First-principles data

According to r2SCAN, SnTeO5 in C2/c, no. 15 has a lowest photon energy hν with α ≥ 10 μm⁻¹ of 3.026 eV, a 589 nm reflectivity of 13.56 %, a refractive index n (λ = 589 nm) of 2.159, an extinction coefficient at 589 nm of 0.107, a refractive index n (λ = 193 nm) of 1.992 and an extinction coefficient at 193 nm of 0.294.
Experimentally, GaN (P63mc) has a refractive index of 2.4 (wurtzite, at 555 nm, 300 K). According to PBEsol, wurtzite gallium nitride has a lowest photon energy hν with α ≥ 10 μm⁻¹ of 3.481 eV, a 589 nm reflectivity of 21.18 %, a refractive index n (λ = 589 nm) of 2.703, an extinction coefficient at 589 nm of 0.074 and a refractive index n (λ = 193 nm) of 2.907.
At the HSE06 level, K2H2SSe in P-1, no. 2 shows a lowest photon energy hν with α ≥ 10 μm⁻¹ of 5.050 eV, a 589 nm reflectivity of 7.664 %, a refractive index n (λ = 589 nm) of 1.766, an extinction coefficient at 589 nm of 0.000, a refractive index n (λ = 193 nm) of 1.810 and an extinction coefficient at 193 nm of 0.607.
At the mBJ level, FeRuAl6 in Pmn2_1, no. 31 shows a lowest photon energy hν with α ≥ 10 μm⁻¹ of 1.052 eV, a 589 nm reflectivity of 48.08 %, a refractive index n (λ = 589 nm) of 4.810, an extinction coefficient at 589 nm of 1.817, a refractive index n (λ = 193 nm) of 1.196 and an extinction coefficient at 193 nm of 2.638.
At the r2SCAN level, Cu2ZnSiS2Te2 in Fmm2, no. 42 shows a lowest photon energy hν with α ≥ 10 μm⁻¹ of 2.195 eV, a 589 nm reflectivity of 30.32 %, a refractive index n (λ = 589 nm) of 3.411, an extinction coefficient at 589 nm of 0.352, a refractive index n (λ = 193 nm) of 2.089 and an extinction coefficient at 193 nm of 1.863.
At the evGW0@PBEsol level, Au2GeO3 in Cc, no. 9 shows a lowest photon energy hν with α ≥ 10 μm⁻¹ of 3.748 eV, a 589 nm reflectivity of 16.64 %, a refractive index n (λ = 589 nm) of 2.377, an extinction coefficient at 589 nm of 0.040, a refractive index n (λ = 193 nm) of 1.945 and an extinction coefficient at 193 nm of 1.201.
According to SCAN, ScInW2O8 in P-3m1, no. 164 has a lowest photon energy hν with α ≥ 10 μm⁻¹ of 4.772 eV, a 589 nm reflectivity of 11.11 %, a refractive index n (λ = 589 nm) of 2.000, an extinction coefficient at 589 nm of 0.000, a refractive index n (λ = 193 nm) of 1.997 and an extinction coefficient at 193 nm of 1.650.
At the N12 level, ordered Li2Si0.5Ge0.5S3 in Cm, no. 8 shows a lowest photon energy hν with α ≥ 10 μm⁻¹ of 4.008 eV, a 589 nm reflectivity of 16.59 %, a refractive index n (λ = 589 nm) of 2.373, an extinction coefficient at 589 nm of 0.056, a refractive index n (λ = 193 nm) of 2.339 and an extinction coefficient at 193 nm of 1.163.
At the M05 level, K2TlAgH4 in Imm2, no. 44 shows a lowest photon energy hν with α ≥ 10 μm⁻¹ of 3.635 eV, a 589 nm reflectivity of 17.26 %, a refractive index n (λ = 589 nm) of 2.421, an extinction coefficient at 589 nm of 0.000, a refractive index n (λ = 193 nm) of 1.225 and an extinction coefficient at 193 nm of 1.134.
According to PBEsol, AgLiCdSiSe3S in P1, no. 1 has a lowest photon energy hν with α ≥ 10 μm⁻¹ of 2.503 eV, a 589 nm reflectivity of 25.57 %, a refractive index n (λ = 589 nm) of 3.031, an extinction coefficient at 589 nm of 0.203, a refractive index n (λ = 193 nm) of 2.180 and an extinction coefficient at 193 nm of 1.790.
According to r2SCAN, Sc2In3AlN6 in P31m, no. 157 has a lowest photon energy hν with α ≥ 10 μm⁻¹ of 3.457 eV, a 589 nm reflectivity of 21.13 %, a refractive index n (λ = 589 nm) of 2.673, a refractive index n (λ = 193 nm) of 2.186 and an extinction coefficient at 193 nm of 1.832.
According to PBEsol, ordered CuGaTe1.5S0.5 in C2, no. 5 has a lowest photon energy hν with α ≥ 10 μm⁻¹ of 1.396 eV, a 589 nm reflectivity of 36.15 %, a refractive index n (λ = 589 nm) of 3.419, an extinction coefficient at 589 nm of 1.376, a refractive index n (λ = 193 nm) of 1.556 and an extinction coefficient at 193 nm of 2.255.
According to PBEsol, ordered ZnAs1.25P0.75 in P1, no. 1 has a lowest photon energy hν with α ≥ 10 μm⁻¹ of 1.789 eV, a 589 nm reflectivity of 40.26 %, a refractive index n (λ = 589 nm) of 4.264, an extinction coefficient at 589 nm of 0.918, a refractive index n (λ = 193 nm) of 1.455 and an extinction coefficient at 193 nm of 2.606.
According to WC, RbAlSe2 in C2/c, no. 15 has a lowest photon energy hν with α ≥ 10 μm⁻¹ of 3.749 eV, a 589 nm reflectivity of 15.07 %, a refractive index n (λ = 589 nm) of 2.269, an extinction coefficient at 589 nm of 0.000, a refractive index n (λ = 193 nm) of 2.098 and an extinction coefficient at 193 nm of 1.783.
According to PBEsol, ordered AgBS0.5Se1.5 in P1, no. 1 has a lowest photon energy hν with α ≥ 10 μm⁻¹ of 2.519 eV, a 589 nm reflectivity of 32.62 %, a refractive index n (λ = 589 nm) of 3.662, an extinction coefficient at 589 nm of 0.061, a refractive index n (λ = 193 nm) of 2.082 and an extinction coefficient at 193 nm of 1.899.
At the PBE0 level, ordered Ca3Sn0.75Si0.25O in Im-3m, no. 229 shows a lowest photon energy hν with α ≥ 10 μm⁻¹ of 1.150 eV, a 589 nm reflectivity of 32.21 %, a refractive index n (λ = 589 nm) of 3.114, an extinction coefficient at 589 nm of 1.203, a refractive index n (λ = 193 nm) of 1.260 and an extinction coefficient at 193 nm of 1.788.